As1 Br1 Ni2 (P-4m2, tetragonal), +2.4% uniaxial deformation along [100]
functional: WC
energy relative to the unstrained structure: 2.216 meV per atom
uniaxial stress (tension positive): 1.721 GPa

Sn3C2Ge (Pm)
functional: r2SCAN+rVV10
remark: doubtful: it includes the strain energy of another functional's geometry
E_form: 0.68 eV atom⁻¹

wurtzite CdO (P6_3mc, hexagonal)
functional: PET-OMAD-S (machine-learned potential)
G_VRH: 13.03 GPa
E_Hill: 37.48 GPa
elastic stiffness constant C11: 129.9 GPa
elastic stiffness constant C12: 102.9 GPa
elastic stiffness constant C13: 93.01 GPa
elastic stiffness constant C33: 101.7 GPa

Ge1 N4 Si2 (R3m, rhombohedral), (11-20) plane strained biaxially by +3.6%
functional: DFT (LDA)
volume: 9.2 A^3/atom

Ge1 Hf1 O7 Y2 (Cm, monoclinic), -0.8% uniaxial deformation along [010]
functional: SevenNet-0 (machine-learned potential)
energy relative to the unstrained structure: 0.185 meV per atom
uniaxial stress (tension positive): -0.476 GPa

beta-Na3SbS4
functional: DFT (LDA)
one-third of the trace of the high-frequency dielectric tensor: 5.241
long-wavelength index of refraction (isotropic average): 2.289
linear birefringence (e-ray index minus o-ray index): 0.000

Cd2 Mg1 Se3 (P2_1, monoclinic), uniaxial ε_[010] = +1%, ε⊥ = 0
functional: DFT-r2SCAN
average nearest-neighbor distance: 2.611 Å
shortest bond length from Cd to its first coordination sphere: 2.660 Å
longest center-to-vertex distance in the Cd coordination polyhedron: 2.670 Å

C1 N1 Zr2 (P4/mmm, tetragonal)
functional: PET-MAD-S 1.6 (machine-learned potential)
relative energy vs. R-3m ordering: 17.34 meV per atom